DFT results

Q: What does rev-vdW-DF2 give for CH3NH* → CH2NH* + H* on Ru(10-15)?
A: The C-H distance in the transition state (breaking bond) is 1.49 Å, the magnitude of the transition state's imaginary frequency (rigid slab) is 816 cm-1, the net Bader charge on the adsorbate in the transition state is -0.29 e and the zero-point correction to the forward barrier is -0.15 eV.

Q: What does rev-vdW-DF2 give for the reaction MoH2(EtCp)2* + O* → MoH2(cyclo[C(CH2CH2)CHCHCHCH])(EtCp)* + OH* on Mo(110)?
A: The C-H distance in the transition state (breaking bond) is 1.51 Å, the H-O distance in the transition state (forming bond) is 1.22 Å, the magnitude of the transition state's imaginary frequency (rigid slab) is 1343 cm-1, the net Bader charge on the adsorbate in the transition state is -2.39 e and the zero-point correction to the forward barrier is -0.17 eV.

Task: estimate the rev-vdW-DF2 result for CH2CHCHCH2* → CH2CHCCH2* + H* on Rh(111).
Answer: C-H distance in the transition state (breaking bond) 1.61 Å, magnitude of the transition state's imaginary frequency (rigid slab) 767 cm-1, net Bader charge on the adsorbate in the transition state -0.23 e and zero-point correction to the forward barrier -0.18 eV

Q: What does rev-vdW-DF2 give for the elementary step CH2CH* + O* → CH2C* + OH* on Ir(111)?
A: The C-H distance in the transition state (breaking bond) is 1.35 Å, the H-O distance in the transition state (forming bond) is 1.31 Å, the magnitude of the transition state's imaginary frequency (rigid slab) is 1544 cm-1, the net Bader charge on the adsorbate in the transition state is -0.87 e and the zero-point correction to the forward barrier is -0.15 eV.